MgNiP (P63/mmc, hexagonal), tellurium incorporated on the phosphorus sublattice, site fraction 1/8 by GGA-PBEsol -> substitution energy 1.2 eV
ICl (Cmcm, orthorhombic), selenium incorporated on the iodine sublattice, site fraction 1/16 by rVV10 (remark: doubtful: it relaxed to a cell whose proportions differ from the given one's by over 8%) -> net spin moment of the cell 1 μB, largest spin moment on one atom 0.481 μB
Y6RuGa2 (P31m), neutral Ru-on-Y antisite (12-fold site), 27-atom cell by HSEsol (remark: doubtful: the average over energy may be far from the value at the Fermi level itself, and can even change the other way) -> density of states within about 0.4 eV of the Fermi level 0.615 states/eV per atom
MgSc6SnN8 (P-42m, tetragonal) by GW (G0W0 from r2SCAN) -> theoretical widest gap near the Fermi level 3.011 eV, theoretical gap between filled and empty levels 3.011 eV
TaNbC2 (R3m, rhombohedral) by MGGAC -> density of states within about 0.4 eV of the Fermi level 0.328 states/eV per atom
Sc2AgGa2(010) slab (C2/m, monoclinic), 4.2 Å thick film by rMS-RPBEl -> work function 3.7 eV
FeW3B4 (Pc, monoclinic) by r²SCAN -> formation energy -0.3 eV/atom
PtPd5Ag4 (P4/mmm) by MACE-MPA-0 (machine-learned potential) (remark: without LO-TO splitting) -> highest zone-center phonon frequency 170 cm-1
ScInN2 (P3m1), (11-20) surface, 3.6 Å film by HISS -> theoretical smallest direct gap 2.865 eV
Cs4HCl2Br (P2/m, monoclinic), neutral cesium vacancy (next to 1 Br, 3 Cl and 2 H), pure-element reservoirs, 32-atom supercell by HSE06 (remark: doubtful: it includes the strain energy of another functional's geometry) -> formation energy 3.5 eV
Mg3NiPd2Ga3 (P-62m) by r²SCAN -> density 6.525 g/cm³, mean distance to the nearest neighbour 2.600 Å, lattice constant a 7.159 Å, mean distance from Pd to its 11 nearest neighbours 2.791 Å, mean distance from Ni to its 11 nearest neighbours 2.684 Å
BaCuAlSi2 (I-4m2, tetragonal) by PET-MAD-S 1.6 (machine-learned potential) -> elastic constant C44 63.59 GPa, Poisson's ratio (Hill average) 0.237, longitudinal speed of sound in a polycrystal 5.253 km/s, transverse speed of sound in a polycrystal 3.085 km/s, elastic Debye temperature 376.3 K
Ba2Pt4Ga3Sn (P-4m2, tetragonal), neutral tin on the platinum site (site 2 of 3), pure-element reservoirs, 30-atom supercell by PET-MAD-S 1.6 (machine-learned potential) -> formation energy 1.3 eV
MnNi3Te2Se2 (Cmm2, orthorhombic) by r²SCAN (remark: doubtful: the cells may be in different spin or electronic states, so their differences needn't come from the stated change) -> energy of mixing from MnNi3Se4 and MnNi3Te4 in the P-43m structure 44.91 meV/atom
CuInSn2(110) slab (P4/mmm, tetragonal), 6.8 Å thick film by HSE06 -> theoretical band gap 0.0 eV
cubic Rb3Bi (Fm-3m, cubic) by HSE06 -> volume 46 Å³/atom
CoFe(110) slab (Pm-3m, cubic), 7.9 Å thick film by LDA -> work function 5.3 eV
PbVO3Cl(001) slab (Pnma, orthorhombic), 10.7 Å thick film by r²SCAN -> ionization energy 7.6 eV
B2PSb (R3m), (11-20) surface, 6.9 Å film by HSE06 -> theoretical smallest direct gap 1.367 eV
Sc4GeO8(100) slab (C2/m, monoclinic), 10.1 Å thick film by HSE06 -> electron affinity 3.6 eV
MnPd3 (P63/mmc, hexagonal), neutral palladium vacancy, 24 atoms per supercell by r²SCAN -> density of states within about 0.4 eV of the Fermi level 0.703 states/eV per atom, spin polarisation near the Fermi level -18.50 %, net spin moment of the cell 29.64 μB, largest spin moment on one atom 4.314 μB
Nb2WS5Se (Cm, monoclinic), nanosheet, 1-layer slab by rVV10 -> density of states within about 0.2 eV of the Fermi level 0.697 states/eV per atom
Ba4SbBiO (I4mm, tetragonal), tellurium incorporated on the antimony sublattice, site fraction 1/5 by LDA (remark: doubtful) -> net spin moment of the cell 0.005 μB, largest spin moment on one atom 0.000 μB
LiMgCl2Br (P21/m, monoclinic) by SG4 -> theoretical smallest direct gap 4.922 eV
La2Zn6Ge3 (P-62m), Ga substituting for Zn (7-fold site), 1 in 18 by GGA-PBEsol -> substitution energy 0.3 eV
Co3Ni2Si10 (I4/mmm, tetragonal) by HSE06 -> density of states within about 0.4 eV of the Fermi level 0.161 states/eV per atom
Rb2Pt4Se3S3 (P1, triclinic) by LDA (remark: doubtful: it includes the strain energy of another functional's geometry) -> formation energy -0.7 eV/atom
ScBiTe3 (R3m, rhombohedral), nanosheet, 1-layer slab by SOGGA (remark: doubtful: it includes the strain energy of another functional's geometry) -> formation energy -0.6 eV/atom
Ti3B4(100) slab (Immm, orthorhombic), 7.6 Å thick film by r²SCAN -> density of states within about 0.2 eV of the Fermi level 0.426 states/eV per atom
Ca4MgTeS4 (Immm, orthorhombic) by SevenNet-0 (machine-learned potential) -> volume 24 Å³/atom
tetragonal Ag2CdI4(101) slab (I-42m, tetragonal), 22.7 Å thick film by r²SCAN -> theoretical band gap 2.5 eV
SiC(010) slab (Amm2, orthorhombic), 15.7 Å thick film by HISS (remark: doubtful: it includes the strain energy of another functional's geometry) -> surface energy 2.9 J/m2; vs experiment: SiC (hexagonal, P63mc): mean surface energy 3 J/m²